We ran r²SCAN on NaAg2GeSi (space group I4mm) (with the lattice vectors of SrAg2GeSi) and found that its N(E) within ~0.2 eV of EF is 0.444 states/eV per atom. When PbSiGe2 (space group Amm2) (uniaxially strained by +0.8% along [100]) is calculated with r²SCAN, the N(E) within ~0.2 eV of EF is 0.056 states/eV per atom, the strain energy is 0.435 meV atom⁻¹ and the uniaxial stress (+ tensile, − compressive) is 0.736 GPa. When Lu2SnO (space group P4/nmm) is calculated with PBEsol, the N(E) within ~0.2 eV of EF is 0.174 states/eV per atom. We ran HSE06 on FePt4Zn (space group P4/mmm) (under biaxial strain of -4.5% in the (001) plane, other dimensions fixed) and found that its N(E) within ~0.2 eV of EF is 0.316 states/eV per atom, its spin polarization near the Fermi level is -20.00 % and its largest local spin magnetic moment μ_spin is 3.395 μ_B.